lanthanum silver zinc germanide La₂AgZn₄Ge₃ (space group C222, #21), Sn_{Ge} (4-fold site), substitution level 1/9
functional: optB88-vdW
density of electronic states g(E) within roughly 0.4 eV on either side of the Fermi level: 0.312 states/eV per atom